DFT results

- In3GaP2Sb2 (C2), +3% biaxial strain in the (100) plane: r2SCAN meta-GGA lattice parameter a 13.28 Å, unit-cell parameter b 6.317 Å, c lattice constant 6.304 Å, crystal density 5.106 g/cc, mean NN distance 2.552 Å, minimum first-shell coordination distance d_min of Ga 2.413 Å
- TiRhPtAu (Pmmm): DFT (PBEsol) heat of formation -0.65 eV per atom
- Al2Ga4As3Sb3 (#156): PET-OMat-S+D3(BJ) (machine-learned potential) (remark: without LO-TO splitting) top zone-centre optical mode 331 cm-1
- AgIn2NiBiSb (C2): PBEsol+DMFT largest lasting magnetic moment of any d shell in the paramagnetic regime 0.060 μB, largest instantaneous d-shell magnetic moment 0.968 μB, ratio of the quasiparticle effective mass to the band mass 1.142
- Cu2Hg2Sc2TeS5 (#1): HISS+SOC computed minimum vertical band gap 1.972 eV
- Co4P4Se3S (#146): r2SCAN meta-GGA reciprocal of the direction-averaged inverse hole effective mass 0.440 m0, max. Γ phonon freq. (computed cell) 437.7 cm-1, enthalpy of mixing ΔH_mix from the P213 end members CoPSe and CoPS 10.70 meV per atom
- SnVS3Se (P3m1): SCAN+rVV10 N(E) within ~0.2 eV of EF 0.297 states/eV per atom, spin polarization near the Fermi level 42.05 %, largest on-site spin moment 1.339 μB
- WMo2Cr (#216), -2.25% (001) biaxial strain, out-of-plane dimension fixed: MACE-MPA-0 (machine-learned potential) softest optical mode frequency at q = 0 (negative if unstable) 201.4 cm-1
- Mo2NbSb (P42/mmc): optB88-vdW (remark: doubtful: it includes the strain energy of another functional's geometry) heat of formation 0.09 eV per atom
- LaNiGe2Si (I4mm): optB88-vdW heat of formation -0.62 eV per atom
- In4Se3S (#160), uniaxial strain ε = -1% along [11-20]: MACE-MPA-0+D3(BJ) (machine-learned potential) softest optical mode frequency at q = 0 (negative if unstable) 16.84 cm-1
- RuNO2F6 (#65): r2SCAN+rVV10 atomic volume 12.4 Å³/atom